DFT results

| Compound | System | Theory | Metastable double acceptor level (2-/-) above E_v [eV] |
|---|---|---|---|
| ferroelectric orthorhombic hafnium oxide | (Sr_Hf + Ti_Hf) complex | r2SCAN meta-GGA | 0.47 |